compound; method; remark; segregation energy referenced to the solute's lowest-energy site in bulk Cu (negative values favor segregation) [eV]
GB diffusion of Si in the Σ5 (210)[001] symmetric tilt GB of fcc Cu; PBEsol; the same calculation in r2SCAN missed its lab check; -0.38